TiSi (#65), neutral Ti vacancy defect (Vac_Ti), 32-atom cell, Si-rich; RPBE; formation enthalpy 0.59 eV
SnGe3Se2Te2 (#6), neutral Sn antisite on the Te site (Sn_Te) (6-fold site), 32-atom cell, from the pure elements; r2SCAN; formation enthalpy 1.51 eV